{"formula": "NaCdGaTe3", "sg": "Cm", "xc": "MACE-MPA-0 (machine-learned potential)", "average volume per atom [Å^3/atom]": 36.2}
{"formula": "SrAuGa2Sn", "sg": "Imm2", "xc": "HSE06 hybrid DFT", "remark": "doubtful: it includes the strain energy of another functional's geometry", "ΔHf [eV/atom]": -0.51}
{"formula": "WTi2SiC4", "sg": "P3m1", "xc": "GGA-PBEsol", "mean density of states in a window of roughly ±0.2 eV centred on EF [states/eV per atom]": 0.322, "shear modulus (VRH average) [GPa]": 59.13, "Hill-averaged Young's modulus [GPa]": 161.5, "C11 [GPa]": 297.7, "C12 [GPa]": 151.8, "C13 [GPa]": 151.2}
{"formula": "Cs2ZrBr5Cl", "sg": "Cm", "xc": "GGA-PBEsol", "ΔHf [eV/atom]": -1.86}
{"formula": "In4GaAl3As8", "sg": "I-4m2", "xc": "PET-MAD-S 1.6+D3(BJ) (machine-learned potential)", "min. optical phonon freq. at Γ (imag. as negative) [cm^-1]": 45.04, "average κL at 300 K [W m⁻¹ K⁻¹]": 19.26, "basal-plane (⊥ c) lattice thermal conductivity at T = 300 K [W m⁻¹ K⁻¹]": 19.83, "lattice thermal conductivity κL along c at 300 K [W m⁻¹ K⁻¹]": 18.10, "isotropic average of the lattice thermal conductivity tensor at 300 K in the absence of isotopic disorder [W m⁻¹ K⁻¹]": 19.32}
{"formula": "BaWS4", "sg": "I4_1/amd", "xc": "PET-MAD-S 1.6 (machine-learned potential)", "incompressibility [GPa]": 27}
{"formula": "TaRu2Al", "sg": "Fm-3m", "case": "same cell size and shape as TaCo2Al", "xc": "GGA-PBEsol", "mean density of states in a window of roughly ±0.2 eV centred on EF [states/eV per atom]": 0.061}
{"formula": "Pb3SnO6", "sg": "R-3", "xc": "GGA-PBEsol", "incompressibility [GPa]": 105}
{"formula": "Na3Cu2AuC6", "sg": "C2/m", "xc": "GGA-PBEsol", "average volume per atom [Å^3/atom]": 17.2}
{"formula": "In3BN4", "sg": "P-43m", "xc": "MACE-MPA-0 (machine-learned potential)", "min. optical phonon freq. at Γ (imag. as negative) [cm^-1]": 113.8}
{"formula": "SrTa2S5O", "sg": "Cm", "xc": "HSE06 hybrid DFT", "ΔHf [eV/atom]": -1.59}
{"formula": "TiZr2S2Se4", "sg": "C2/m", "case": "under biaxial strain of +2.25% in the (010) plane", "xc": "r2SCAN+D3(BJ)", "strain energy Es [meV per atom]": 6.156, "⟨σ∥⟩ (tension positive) [GPa]": 1.783}
{"formula": "AuNCO", "sg": "Cmcm", "xc": "r2SCAN+D3(BJ)", "theoretical density [g/cm3]": 6.505, "mean nearest-neighbor separation [Å]": 1.404, "length of lattice vector a [Å]": 3.229, "c-axis lattice parameter [Å]": 5.588, "average of the 2 shortest interatomic distances from the Au site [Å]": 2.051}
{"formula": "Sr3Sc2O6", "sg": "I4/mmm", "case": "+1.2% biaxial strain in the (001) plane", "xc": "DFT-LDA", "calculated VBM–CBM gap [eV]": 2.55}
{"formula": "V3Ag4", "sg": "P6/mmm", "case": "same cell size and shape as V3Pd4", "xc": "r2SCAN+SOC", "mean density of states in a window of roughly ±0.2 eV centred on EF [states/eV per atom]": 0.786}
{"formula": "NbWTiC3", "sg": "Cm", "xc": "r2SCAN meta-GGA", "average of the 6 shortest interatomic distances from the Ti site [Å]": 2.260}